Calculations on Ag₂Lu (I4/mmm) with r2SCAN yield a net magnetization of 0.00 μB per atom.
Calculations on CaAl2B6 (Pbam) with r2SCAN yield a net magnetization of 0.00 μB per atom.
Calculations on Pt₃Ta (Pmmn) with r2SCAN+rVV10 yield a net magnetization of 0.00 μB per atom.
Calculations on CsNaRhH5 (Pmm2) with r2SCAN yield a net magnetization of 0.00 μB per atom.
Calculations on CuDy₂RbSe₄ (Cmcm) with r2SCAN (remark: 4f moments left out) yield a net magnetization of 0.00 μB per atom.
Calculations on In₄IrBa (Pmma) with r2SCAN yield a net magnetization of 0.00 μB per atom.
Calculations on Cs2Te2S (P21) with r2SCAN+rVV10 yield a net magnetization of 0.00 μB per atom.
Calculations on Hg₂Zn₂S₃O₁₂ (C2/c) with r2SCAN yield a net magnetization of 0.00 μB per atom.